Computed values

We ran r2SCAN molecular dynamics on a recoiling Se atom in WSe2 (2H polytype, bonded to 3 W, 150-atom cell at 0 K, at r2SCAN+rVV10's lattice, kicked about 3° off [10-10], 65° from pointing at a bonded neighbour, on a line that passes 1.5 Å from the W atom 3.9 Å ahead, one trajectory after a recoil of 51.4 eV) and found that its number of surviving Se vacancies is 1, its number of surviving W vacancies is 0.00, its number of displaced atoms remaining (interstitial, off-site or antisite) is 2, its like-atom replacement count is 1 and its final PKA distance d_final from its starting site is 6.6 angstrom.